Simulation summary

Within r2SCAN+rVV10, one Fe atom on suspended graphene containing a single C vacancy (adatom binding site, substrate supercell of 71 atoms) is found to have a work function (on the atom's side) of 4.05 eV.

A freestanding [110]-oriented nanowire, 1.63 nm in diameter, of cobalt silicide CoSi2 (space group Fm-3m, #225) (63 atoms per unit cell, composition Co21Si42) was studied in PBEsol on rescaled r2SCAN geometries (remark: this method missed its lab check on elements' work functions), where its work function equals 4.86 eV.

an adlayer of atomic I on Al/Ir-terminated IrAl(110) (1.02 nm² cell) was studied in rev-vdW-DF2, where its work function (6.8 per nm²) equals 4.98 eV, its mean Bader charge per adsorbate (6.8 per nm²) equals -0.33 e, its work function (7.8 per nm²) equals 4.95 eV, its mean Bader charge per adsorbate (7.8 per nm²) equals -0.34 e, its work function (8.8 per nm²) equals 5.10 eV and its mean Bader charge per adsorbate (8.8 per nm²) equals -0.28 e.

A freestanding [100]-oriented nanowire, 0.58 nm in diameter, of Ru-Al compound RuAl (space group Pm-3m, #221) (6 atoms per unit cell, composition Al3Ru3) was studied in RPBE on rescaled r2SCAN geometries (remark: this method missed its lab check on elements' work functions), where its work function equals 4.03 eV.